Simulation summary

- (100)-oriented Li2Ca surface (space group I4/mmm, no. 139), 9.5 Å thick film: PW91 calculated bandgap 0.0 eV
- ZnSiN2 (space group R3m, no. 160): HSE06@PBE calculated bandgap 2.1 eV